| compound | symmetry | theory | remark | elastic Debye temperature [K] |
|---|---|---|---|---|
| tetragonal Ba₂MgSe₂I₂ | I4/mmm | DFT (PBEsol) | - | 182.6 |
| trigonal Mg₃Mn₂HgS₆ | P3m1 | DFT (PBEsol) | not the ground state | 252.2 |